Calculated properties

gaseous MoF3Cl3 (name: trichlorotrifluoromolybdenum) was studied in binary-encounter-Bethe (BEB) theory on G0W0 levels//ωB97X-D3(BJ) (remark: not checked against measurements), where its Maxwell-averaged electron ionisation rate coefficient ⟨σv⟩ at Te = 2 eV equals 1.8e-16 m³/s, its Maxwell-averaged electron ionisation rate coefficient ⟨σv⟩ at Te = 3 eV equals 2e-15 m³/s, its Maxwell-averaged electron ionisation rate coefficient ⟨σv⟩ at Te = 5 eV equals 1.7e-14 m³/s and its Maxwell-averaged electron ionisation rate coefficient ⟨σv⟩ at Te = 10 eV equals 1e-13 m³/s. Within binary-encounter-Bethe (BEB) theory on G0W0 levels//ωB97X-D3(BJ), gaseous MoCl4(thf)2 (name: tetrachlorobis(tetrahydrofuran)molybdenum) (remark: not checked against measurements) is found to have a Maxwell-averaged electron ionisation rate coefficient ⟨σv⟩ at Te = 2 eV of 1.5e-15 m³/s, a Maxwell-averaged electron ionisation rate coefficient ⟨σv⟩ at Te = 3 eV of 1.1e-14 m³/s, a Maxwell-averaged electron ionisation rate coefficient ⟨σv⟩ at Te = 5 eV of 6.9e-14 m³/s and a Maxwell-averaged electron ionisation rate coefficient ⟨σv⟩ at Te = 10 eV of 3.4e-13 m³/s. gaseous BCl3(AsH3) (name: (arsine)trichloroboron) was studied in binary-encounter-Bethe (BEB) theory on G0W0 levels//ωB97X-D3(BJ) (remark: not checked against measurements), where its Maxwell-averaged electron ionisation rate coefficient ⟨σv⟩ at Te = 2 eV equals 4.1e-16 m³/s, its Maxwell-averaged electron ionisation rate coefficient ⟨σv⟩ at Te = 3 eV equals 3.7e-15 m³/s, its Maxwell-averaged electron ionisation rate coefficient ⟨σv⟩ at Te = 5 eV equals 2.5e-14 m³/s and its Maxwell-averaged electron ionisation rate coefficient ⟨σv⟩ at Te = 10 eV equals 1.3e-13 m³/s. Within binary-encounter-Bethe (BEB) theory on G0W0 levels//ωB97X-D3(BJ), gaseous NiS (name: nickel monosulfide) (remark: not checked against measurements) is found to have a Maxwell-averaged electron ionisation rate coefficient ⟨σv⟩ at Te = 2 eV of 4.7e-16 m³/s, a Maxwell-averaged electron ionisation rate coefficient ⟨σv⟩ at Te = 3 eV of 3e-15 m³/s, a Maxwell-averaged electron ionisation rate coefficient ⟨σv⟩ at Te = 5 eV of 1.5e-14 m³/s and a Maxwell-averaged electron ionisation rate coefficient ⟨σv⟩ at Te = 10 eV of 6.4e-14 m³/s.